First-principles data

When Ca on the Hf site complexed with Nb on the Hf site in monoclinic hafnium oxide (charge 0, spin 1/2, about C1 symmetry, nucleus: O with 3 Hf at 2.04 to 2.16 Å, 2.61 Å from the atom with the most spin) is calculated with HSE06 (remark: this charge is never the stable one), the isotropic part of the ¹⁷O hyperfine tensor is -15.8 MHz, the ¹⁷O dipolar hyperfine coupling T (A∥ = a_iso + 2T) is -15.3 MHz, the ¹⁷O C_Q is -1.57 MHz, the electric field gradient asymmetry parameter is 0.51, the Voronoi spin population of the atom is 0.088 electrons and the site-projected net spin of s character (PAW sphere) is 0.003 electrons.
We ran DD-PBE0 on HSE06 geometries on Al on Zr's site next to a vacancy of O in monoclinic ZrO2 (space group P21/c) (charge 0, spin 1/2, on the O site with 3 Zr at a mean 2.09 Å, about C1 symmetry, nucleus: O with 1 Al at 1.85 Å and 2 Zr at 2.05 to 2.17 Å, 4.1 Å from the atom with the most spin) and found that its isotropic part of the ¹⁷O hyperfine tensor is -7.99 MHz, its ¹⁷O dipolar hyperfine coupling T (A∥ = a_iso + 2T) is -1.11 MHz, its ¹⁷O C_Q is -1.35 MHz and its Voronoi spin population of the atom is 0.021 electrons.